- cubic K₄IrH₆ in Im-3m, No. 229: r2SCAN optical dielectric constant (real part, 633 nm) 1.0, Im(ε) at 633 nm 0.59
- orthorhombic Y₃Mg₂RhPt₂Zn in Amm2, No. 38: r2SCAN Y 4d orbital occupancy per atom 2.2, centre of gravity of the occupied Y 4d states with respect to the Fermi energy -2.57 eV, Rh 4d orbital occupancy per atom 8.8, centre of gravity of the occupied Rh 4d states with respect to the Fermi energy -2.33 eV, Pt 5d orbital occupancy per atom 9.1, centre of gravity of the occupied Pt 5d states with respect to the Fermi energy -3.59 eV
- monoclinic Ca₃As₂F in C2/c, No. 15: r²SCAN shifted to the HSE06 gap index of refraction along b at a wavelength of 589 nm 2.71, refractive index at 35° from [001] at a wavelength of 589 nm 2.77, n (λ = 589 nm, E at 45° to a) 3.28
- monoclinic NiCo₃Se₈ in C2/m, No. 12: r²SCAN+rVV10 ΔHf -0.3 eV per atom
- cubic TiWCr₂ in Fm-3m, No. 225: r2SCAN Ti 3d projected DOS at the Fermi level (states/eV per Ti atom) 0.90, W 5d projected DOS at the Fermi level (states/eV per W atom) 0.31, Cr 3d projected DOS at the Fermi level (states/eV per Cr atom) 0.88
- monoclinic Ba₆RhPdAg₂ in P2₁/c, No. 14: r2SCAN ⟨V_Bader⟩(Ba) 36.1 Å³, ⟨V_Bader⟩(Rh) 40.7 Å³, ⟨V_Bader⟩(Pd) 42.0 Å³, ⟨V_Bader⟩(Ag) 50.5 Å³
- tetragonal SnBi in P4/nmm, No. 129: r²SCAN+rVV10 resistivity × MFP, worst axis 31.4 ×10⁻¹⁶ Ω m²
- rhombohedral CaSbF₆ in R-3, No. 148, Sb-121 Mossbauer data: r2SCAN Sb IS vs. InSb -2.65 mm/s, Sb quadrupole coupling constant 0.30 mm/s, electric field gradient Vzz at Sb -0.69 ×10²¹ V/m², EFG asymmetry (Sb) 0.01
- Sc2VO5 in C2: r²SCAN+U K/μ 2.34, longitudinal wave velocity 8.32 km s⁻¹, shear wave velocity 4.34 km s⁻¹, Debye sound velocity vD 4.86 km s⁻¹, TD 650 K, minimum lattice contribution to the thermal conductivity 1.9 W/mK
- C11H19Cl2NO3RuS2 in P-1: r²SCAN+rVV10 N 2p orbital occupancy per atom 3.2, centroid of the occupied N 2p PDOS (E_VBM = 0) -5.61 eV, H 1s orbital occupancy per atom 0.6, centroid of the occupied H 1s PDOS (E_VBM = 0) -6.14 eV, Ru 4d orbital occupancy per atom 7.0, centroid of the occupied Ru 4d PDOS (E_VBM = 0) -1.69 eV
- C12H12O2 in P21/c: r²SCAN+rVV10 electric field gradient Vzz at O 17.3 ×10²¹ V/m², EFG asymmetry (O) 0.65, magnitude of e²qQ/h at the O site 10.7 MHz, highest NQR transition frequency for O 3.00 MHz
- trigonal Ag₂(PF₆)F₂ in P-3m1, No. 164: r2SCAN ΔHf -2.1 eV per atom